Calculated properties

formula  system  theory  remark  result
bare amorphous InGaZnO$_4$ substrate  surface O atom (bonded to Ga, Zn and In, and to Mo of the adsorbate; 1.9 Å below the adsorbate-free surface's top heavy atom) beside intact adsorbed MoO2Cl2, adsorbed at an areal density of 0.86/nm²  PBEsol ΔSCF on r2SCAN+rVV10 geometries  its lab check passed, but had no case like this; one small patch, and a learned potential made the glass; partly dissociated, with a bond stretched by over 18%; at best metastable, as a reacted form is lower  O 1s XPS binding energy referred to the vacuum level of the surface before adsorption and calibrated to a single measured peak 536.38 eV; O 1s CLS relative to the substrate component 0.30 eV
silanol-terminated SiO$_2$ (α-cristobalite, (101) face) with 4.9 single ≡Si–OH sites per nm²  O atom (in C4H10AlO; bonded to C and Al; accepting an H bond from O) of the adsorbed product of the step O-H* + AlMe2(OiPr) → O-AlMe(OiPr)* + CH4, adsorbed at an areal density of 0.61/nm²  HSE06 ΔSCF on r2SCAN+rVV10 geometries  its lab check passed, but had no case like this; the product may have lower forms  O 1s XPS binding energy referred to the vacuum level of the surface before adsorption and calibrated to a single measured peak 536.70 eV; O 1s CLS relative to the substrate component -1.25 eV
hydroxylated monoclinic HfO$_2$($\bar{1}$11) surface (2.3 terminal OH/nm², 2.3 bridging OH/nm²)  surface O atom (bonded to Hf, and to Hf of the adsorbate; accepting an H bond from O; level with the adsorbate-free surface's top heavy atom) beside the adsorbed product of the step O-H* + HfCp2Me2 → O-Hf(C5H5)2Me* + CH4, adsorbed at an areal density of 0.76/nm²  PBEsol ΔSCF on r2SCAN+rVV10 geometries  its lab check passed, but had no case like this; the product may have lower forms  O 1s XPS binding energy referred to the vacuum level of the surface before adsorption and calibrated to a single measured peak 534.78 eV; O 1s CLS relative to the substrate component -0.57 eV
uncovered (110) face of molybdenum  O atom (bonded to Mo, and to Mo of the surface) of intact adsorbed MoO2Cl2, adsorbed at an areal density of 0.89/nm²  RPBE ΔSCF on r2SCAN+rVV10 geometries  its lab check passed, but had no case like this; partly dissociated, with a bond stretched by over 18%; at best metastable, as a reacted form is lower  O 1s core-level binding energy relative to E$_F$ (calibrated against one experimental peak) 529.93 eV
amorphous Al2O3 with 7.2 OH per nm²  O atom (in a molecule with no bond to the surface; bonded to Ru; one of 4 alike) of intact adsorbed RuO4, coverage 0.90 per nm²  HSE06 ΔSCF on r2SCAN+rVV10 geometries  its lab check passed, but had no case like this; one small patch, and a learned potential made the glass; the surface is metastable, as it has a lower form; less sure, as electrons probably drifted into a level that the hole pulls down; a charge-transfer final state, so the main line may lie higher  O 1s XPS binding energy referred to the vacuum level of the surface before adsorption and calibrated to a single measured peak 537.01 eV; O 1s CLS relative to the substrate component 1.02 eV
Ru(0001), with a quarter layer of O in hcp hollows (2×2)  surface O atom (bonded to 3 Ru, and to Ti of the adsorbate; 0.3 Å above the adsorbate-free surface's top heavy atom; one of 2 alike) beside the adsorbed product of the step Ti(NMe2)4 → Ti(NMe2)3* + NMe2*, coverage 0.99 per nm²  r2SCAN ΔSCF on r2SCAN+rVV10 geometries  its lab check passed, but had no case like this; the product may have lower forms  O 1s core-level binding energy relative to E$_F$ (calibrated against one experimental peak) 530.59 eV
clean Si-Co-Si trilayer-terminated CoSi$_2$(111)  O atom (bonded to C and Si) of intact adsorbed Si(OEt)4, adsorbed at an areal density of 0.91/nm²  PBEsol ΔSCF on r2SCAN+rVV10 geometries  its lab check passed, but had no case like this; the hole is probably overscreened in this small cell  O 1s core-level binding energy relative to E$_F$ (calibrated against one experimental peak) 532.52 eV
hydroxylated monoclinic ZrO2(-111), with 4.5 bridging OH per nm²  surface O atom (bonded to 3 Zr, and to B of the adsorbate; 0.8 Å below the adsorbate-free surface's top heavy atom) beside reacted B2H6 (rearranged), coverage 0.75 per nm²  HSE06 ΔSCF on r2SCAN+rVV10 geometries  its lab check passed, but had no case like this; other products may be lower  O 1s XPS binding energy referred to the vacuum level of the surface before adsorption and calibrated to a single measured peak 536.01 eV; O 1s CLS relative to the substrate component 1.37 eV
bare wurtzite ZnO(10-10)  surface O atom (bonded to 3 Zn, and to Hf of the adsorbate; 1.1 Å below the adsorbate-free surface's top heavy atom; one of 2 alike) beside the adsorbed product of the step Hf(NMe2)3* → Hf(NMe2)2* + NMe2* (earlier: Hf(NMe2)4 dissociates at its bond to NMe2), coverage 0.75 per nm²  PBEsol ΔSCF on r2SCAN+rVV10 geometries  its lab check passed, but had no case like this; the product may have lower forms  O 1s XPS binding energy referred to the vacuum level of the surface before adsorption and calibrated to a single measured peak 535.66 eV; O 1s CLS relative to the substrate component 0.04 eV
Ir(111), with a quarter layer of O in fcc hollows (2×2)  surface O atom (bonded to Ir, and to Si of the adsorbate; 0.8 Å above the adsorbate-free surface's top heavy atom) beside reacted SiMeCl3 (split into CH3Cl2Si (on Ir and O) and Cl (on Ir)), coverage 0.98 per nm²  r2SCAN ΔSCF on r2SCAN+rVV10 geometries  its lab check passed, but had no case like this; other products may be lower  O 1s core-level binding energy relative to E$_F$ (calibrated against one experimental peak) 529.67 eV
monoclinic HfO2(010) between TiN(001) electrodes with 3.7 more O per nm²  O atom (bonded to 3 Hf at 2.08 to 2.27 Å; 2.3 Å from the defect's centre; 4.7 Å into the monoclinic HfO2(010) from the electrode's outer plane) at an O vacancy (4.3 Å into the monoclinic HfO2(010) from the electrode's outer plane) in a stack  r2SCAN ΔSCF  atoms' shifts narrowly missed their lab check; one small model of the interface; includes a wider rearrangement of the stack; the oxide's binding energies are probably too high  O 1s core-level binding energy referenced to E$_F$ and calibrated against one experimental peak 530.91 eV
Si(100)-(2×1) with the dangling bond of every dimer atom saturated by one H  O atom (in ClMoO2; bonded to Mo; one of 2 alike) of the adsorbed product of the step Si-H* + MoO2Cl2 → Si-MoO2Cl* + HCl, adsorbed at an areal density of 0.85/nm²  PBEsol ΔSCF on r2SCAN+rVV10 geometries  its lab check passed, but had no case like this; the product may have lower forms; less sure, as electrons probably drifted into a level that the hole pulls down  O 1s XPS binding energy referred to the vacuum level of the surface before adsorption and calibrated to a single measured peak 535.25 eV